compound; space group; theory; remark; heat of formation [eV/atom]
tetragonal Ti₄Ru₅Al; P4/mmm; r2SCAN+SOC; -; -0.86
tetragonal CsCl₂; I4/mmm; MACE-MPA-0 (machine-learned potential); -; -1.49
Mg2Pd10AlGa3; Amm2; PET-OMat-S (machine-learned potential); -; -0.67
orthorhombic Cu₂SiSSe₂; Cmc2₁; MS-PBEl; doubtful: it includes the strain energy of another functional's geometry; -0.24